| crystal | system | theory | remark | ΔE_des of the etch product [eV] |
|---|---|---|---|---|
| alpha-AlF3 (01-12) slab with one surplus AlF3 formula unit on the surface | reaction Al(NH2)2* + F* → AlF(NH2)2(g) at the added Al atom (originally bonded to 5 F), lateral cell area of 1.92 nm² | RPBE//r2SCAN+rVV10 | not checked against measurements | 2.77 |